Formula & System & Method & Result & experimental value \\
\hline
NiTiSi2 & thin film exposing the (100) face, about 11 Å thick (on the ordered crystal's own axes), with Hf for the outermost Ti & PBEsol & work function 4.30 eV & - \\
perovskite TaKO3 & Sr-on-K substitution, 12.5% Sr & HSE06 & theoretical widest gap near the Fermi level 3.583 eV; theoretical gap between filled and empty levels 0.000 eV & TaKO3 (Pm-3m): band gap = 3.5 eV (n-type) \\